Crystal & Case & Theory & Remark & Result \\
\hline
gas-phase reaction NbCl4(NMe2) → NbCl4 + NMe2 & - & a collision-limit estimate on PBE0-D3(BJ) & not checked against measurements & log10 of an upper bound on the high-pressure rate constant in s⁻¹ at 200 °C -6.3; log10 of an upper bound on the high-pressure rate constant in s⁻¹ at 300 °C -1.9; log10 of an upper bound on the high-pressure rate constant in s⁻¹ at 400 °C 1.2 \\
gas-phase reaction TeCl(OSiMe3) → TeCl + OSiMe3 & - & a collision-limit estimate on ωB97M(2)//PBE0-D3(BJ) & not checked against measurements; spin-orbit coupling is treated only roughly & log10 of an upper bound on the high-pressure rate constant in s⁻¹ at 200 °C -13.2; log10 of an upper bound on the high-pressure rate constant in s⁻¹ at 300 °C -7.7; log10 of an upper bound on the high-pressure rate constant in s⁻¹ at 400 °C -3.8 \\
the gas-phase reaction GaMe(OH)2 → Ga(OH)2 + Me & - & a collision-limit estimate on CCSD(T)//PBE0-D3(BJ) & not checked against measurements & log10 of an upper bound on the high-pressure rate constant in s⁻¹ at 200 °C -17.9; log10 of an upper bound on the high-pressure rate constant in s⁻¹ at 300 °C -11.7; log10 of an upper bound on the high-pressure rate constant in s⁻¹ at 400 °C -7.3 \\
gas-phase reaction BiF2 → BiF + F & - & a collision-limit estimate on PBE0-D3(BJ) & not checked against measurements; spin-orbit coupling is treated only roughly & log10 of an upper bound on the high-pressure rate constant in s⁻¹ at 200 °C -23.8; log10 of an upper bound on the high-pressure rate constant in s⁻¹ at 300 °C -16.9; log10 of an upper bound on the high-pressure rate constant in s⁻¹ at 400 °C -12.1 \\
gas-phase reaction TeHF → TeH + F & - & a collision-limit estimate on ωB97M(2)//PBE0-D3(BJ) & not checked against measurements; spin-orbit coupling is treated only roughly & log10 of an upper bound on the high-pressure rate constant in s⁻¹ at 200 °C -20.9; log10 of an upper bound on the high-pressure rate constant in s⁻¹ at 300 °C -14.5; log10 of an upper bound on the high-pressure rate constant in s⁻¹ at 400 °C -10.0 \\
the gas-phase reaction Sr(allyl)2 → Sr(allyl) + allyl & - & a collision-limit estimate on ωB97M-V//PBE0-D3(BJ) & not checked against measurements & log10 of an upper bound on the high-pressure rate constant in s⁻¹ at 200 °C -8.1; log10 of an upper bound on the high-pressure rate constant in s⁻¹ at 300 °C -3.4; log10 of an upper bound on the high-pressure rate constant in s⁻¹ at 400 °C -0.1 \\
the gas-phase reaction InCl3(CO) → InCl3 + CO & - & a collision-limit estimate on ωB97M-V//PBE0-D3(BJ) & not checked against measurements; at the collision or kT/h limit & log10 of an upper bound on the high-pressure rate constant in s⁻¹ at 200 °C 13.0 \\
gas-phase reaction RhCp(C2Me2)(CO) → RhCp(CO) + butyne & C2Me2: 2-butyne, butyne: 2-butyne & a collision-limit estimate on ωB97M-V//PBE0-D3(BJ) & not checked against measurements; a ground state's spin is unsure & log10 of an upper bound on the high-pressure rate constant in s⁻¹ at 200 °C -0.3; log10 of an upper bound on the high-pressure rate constant in s⁻¹ at 300 °C 3.0; log10 of an upper bound on the high-pressure rate constant in s⁻¹ at 400 °C 5.3 \\
gas-phase reaction InMe3(PMe3) → InMe3 + PMe3 & - & a collision-limit estimate on CCSD(T)//PBE0-D3(BJ) & not checked against measurements & log10 of an upper bound on the high-pressure rate constant in s⁻¹ at 200 °C 10.4; log10 of an upper bound on the high-pressure rate constant in s⁻¹ at 300 °C 11.8; log10 of an upper bound on the high-pressure rate constant in s⁻¹ at 400 °C 12.7 \\
gas-phase reaction Mo(CO)5(CNMe) → Mo(CO)5 + CNMe & CNMe: methyl isocyanide & a collision-limit estimate on r2SCAN-D4//PBE0-D3(BJ) & not checked against measurements & log10 of an upper bound on the high-pressure rate constant in s⁻¹ at 200 °C -2.2; log10 of an upper bound on the high-pressure rate constant in s⁻¹ at 300 °C 1.4; log10 of an upper bound on the high-pressure rate constant in s⁻¹ at 400 °C 4.0 \\
gas-phase reaction InH2(NiPr2) → InH2 + NiPr2 & - & a collision-limit estimate on CCSD(T)//PBE0-D3(BJ) & not checked against measurements & log10 of an upper bound on the high-pressure rate constant in s⁻¹ at 200 °C -10.9; log10 of an upper bound on the high-pressure rate constant in s⁻¹ at 300 °C -5.7; log10 of an upper bound on the high-pressure rate constant in s⁻¹ at 400 °C -2.1 \\
gas-phase reaction BMe2F → BMeF + Me & - & a collision-limit estimate on ωB97M(2)//PBE0-D3(BJ) & not checked against measurements & log10 of an upper bound on the high-pressure rate constant in s⁻¹ at 200 °C -30.7; log10 of an upper bound on the high-pressure rate constant in s⁻¹ at 300 °C -22.0; log10 of an upper bound on the high-pressure rate constant in s⁻¹ at 400 °C -16.0 \\
gas-phase reaction [Cu(OMe)]2 → 2 Cu(OMe) & - & a collision-limit estimate on ωB97M(2)//PBE0-D3(BJ) & not checked against measurements & log10 of an upper bound on the high-pressure rate constant in s⁻¹ at 200 °C -6.0; log10 of an upper bound on the high-pressure rate constant in s⁻¹ at 300 °C -1.9; log10 of an upper bound on the high-pressure rate constant in s⁻¹ at 400 °C 1.0 \\
the gas-phase reaction Zn(dmp)2 → Zn(dmp) + dmp & dmp: 3-dimethylaminopropyl & a collision-limit estimate on PBE0-D3(BJ) & not checked against measurements & log10 of an upper bound on the high-pressure rate constant in s⁻¹ at 200 °C -12.1; log10 of an upper bound on the high-pressure rate constant in s⁻¹ at 300 °C -6.1; log10 of an upper bound on the high-pressure rate constant in s⁻¹ at 400 °C -1.9 \\
the gas-phase reaction [Zn(OiPr)2]2 → 2 Zn(OiPr)2 & - & a collision-limit estimate on ωB97M-V//PBE0-D3(BJ) & not checked against measurements & log10 of an upper bound on the high-pressure rate constant in s⁻¹ at 200 °C 0.3; log10 of an upper bound on the high-pressure rate constant in s⁻¹ at 300 °C 3.8; log10 of an upper bound on the high-pressure rate constant in s⁻¹ at 400 °C 6.3 \\
gas-phase reaction Al(SH)3 → Al(SH)2 + SH & - & a collision-limit estimate on CCSD(T)//PBE0-D3(BJ) & not checked against measurements & log10 of an upper bound on the high-pressure rate constant in s⁻¹ at 200 °C -24.6; log10 of an upper bound on the high-pressure rate constant in s⁻¹ at 300 °C -17.2; log10 of an upper bound on the high-pressure rate constant in s⁻¹ at 400 °C -12.1 \\